Simulation summary

cubic ordered Ba0.5Sr0.5InO3 [Fm-3m] by RPA@r2SCAN (remark: doubtful: the cell and its end members may not have kept one structure) → energy of mixing from BaInO3 and SrInO3 in the Pm-3m structure -7.970 meV/atom